DFT results

At the DD-PBE0 on r2SCAN geometries level, an added Al atom in a-SiN:H (H content 20 at.%) (most stable site in each amorphous cell, cell-averaged) (remark: not checked against measurements; the glass is a bond-switching model; the guest binds to a flaw of the glass in some cells) shows a transition level ε(+/3+) measured from the VBM of 1.69 eV.
According to RPBE + dilute-defect thermodynamics, the point defect Ni_i in Ni3Si (space group #221) (Ni-Ni dumbbell on the Ni site, approximately along ⟨100⟩) (remark: not checked against measurements; uses lower magnetic states in which it wasn't relaxed) has an apparent defect formation energy at 300 °C, stoichiometric composition of 3.06 eV, an E_f^eff (300 °C, 0.2 at.% excess Ni) of 2.80 eV and an E_f^eff (300 °C, 0.2 at.% excess Si) of 3.32 eV.
At the transition-state theory on r2SCAN+rVV10 level, the reaction Si-CH3 + NH3 → Si-NH2 + CH4 of one molecule with one Si-CH3 bond in organosilica glass (SiCOH) with Si:CH3 = 3:2 (model composition Si27C18O45H54) (single typical site: bond length 1.83 Å, Si under attack with 3 O and 1 C neighbors, departing C with 3 H and 1 Si neighbors and angles to the bond of 108°, 111° and 113°) (remark: not checked against measurements; the glass is a bond-switching model; no tunnelling or back reaction) shows a decadic logarithm of the kinetic prefactor in s⁻¹ with the zero-point vibrational term at 900 °C of 12.6.
According to ωB97M-V//r2SCAN+rVV10 with a CCSD(T) cluster correction, the etch step (*O)SiF3 + *Si-F → *O-*Si + SiF4(g) (SiF4 leaving, with a neighbour's F; once the site has reacted with 2 HF) on (101) surface of α-cristobalite SiO2 with 4.9 F/nm² (surface area of 1.63 nm² per cell) (remark: r2SCAN+rVV10 missed its lab check on desorption) has an energy of reaction with the products at infinite separation of 2.99 eV and an E_des of the gaseous product of 0.29 eV.
According to DD-PBE0 on HSE06 geometries, the point defect F_i in InGaZnO4 (space group #10) (Ga and Zn ordered in rows, charge 0, spin 1/2, about Cs symmetry, nucleus: In with 6 O at 2.16 to 2.25 Å, 5.15 Å from the atom with the most spin) has a CQ(¹¹⁵In) of 207 MHz and a net unpaired spin inside the atomic Voronoi polyhedron of -0.001 electrons.
According to HSE06 on r2SCAN geometries, an O atom (bonded to 1 In, 2 Ga and 1 Zn at 1.94 to 2.22 Å) in non-crystalline In–Ga–Zn oxide with [In]:[Ga]:[Zn] = 1:1:2 (pristine structure from quench run 1) (remark: such values missed their lab check; a learned potential made the glass) has a ¹⁷O QCC (C_Q) of -1.54 MHz.
According to ωB97M-V//ωB97X-D3(BJ), gaseous SiH3(NC4H8) (name: (pyrrolidino)silane) (remark: not checked against measurements) has a vertical ionization potential of 8.41 eV and an adiabatic IP of 7.76 eV.
According to optB88-vdW//rev-vdW-DF2, the reaction AlH(Me-amd)* → Al(Me-amd)* + H* on Al-terminated RuAl(100) (Me-amd: N,N'-dimethylacetamidinate) (remark: this method puts whole depositions too far uphill) has a reaction energy E_rxn, non-interacting separate adsorbates of 0.29 eV.
According to r2SCAN on HSE06 geometries, the N_O–N_O complex in corundum (Al2O3) (charge -1, spin 1/2, about C1 symmetry, nucleus: Al with 5 O at 1.87 to 2.01 Å and 1 N at 1.98 Å, 1.98 Å from the atom with the most spin) has a net unpaired spin inside the atomic Voronoi polyhedron of 0.007 electrons.
At the harmonic transition-state theory on RPBE//rev-vdW-DF2 level, the reaction Al(CH3)* → Al* + CH3* on Al/Sc-terminated Al3Sc(111) precovered with 13.8 Al per nm² (in-plane cell area 1.16 nm²) shows a log10 of the rate constant of the forward reaction in s⁻¹ at 200 °C of 0.5, a log10 of the rate constant of the forward reaction in s⁻¹ at 300 °C of 2.5, a log10 of the rate constant of the forward reaction in s⁻¹ at 400 °C of 3.9 and a common logarithm of the rate constant of the back reaction in s⁻¹ per site, at 300 °C and unit coverages of 8.0.
According to ωB97M-V//ωB97X-D3(BJ), the reaction PtOBr(g) + e⁻ → PtBr⁻(g) + O(g) (remark: not checked against measurements; includes a large, rough spin-orbit shift; a ground state's spin is unsure; spin-contaminated) has a thermochemical reaction threshold ΔE(0 K) of 1.49 eV.
At the B2GP-PLYP-D3(BJ)//ωB97X-D3(BJ) level, dissociative ionization of gaseous PH2(SH) into PH(SH) + H⁺ + 2 e⁻ by electron impact (remark: not checked against measurements) shows a thermochemical reaction threshold ΔE(0 K) of 16.67 eV.